First-principles data

Formula & System & Method & Remark & Quadrupole coupling C_Q of ⁷¹Ga [MHz] & Field-gradient asymmetry η \\
\hline
InGaZnO$_4$ (amorphous, low density, 5.24 g/cm³) & Ga atom (neighbours O at 1.79, 1.81 and 1.85 Å; H at 1.69 Å; nearest metal Ga at 3.02 Å; 1.69 Å from the defect) at an O vacancy holding one H (charge -1; as H on metal; the missing O was bonded to 2 Ga and 1 Zn; nearest metals Ga at 1.7 Å, Ga at 1.8 Å, Zn at 3.1 Å, Zn at 3.3 Å and In at 3.4 Å) & LAK on r2SCAN geometries & such values missed their lab check; a learned potential made the glass; metals trap two of the electrons, and in HSE06 such forms are almost never as stable as charge +1 & -15.3 & 0.73 \\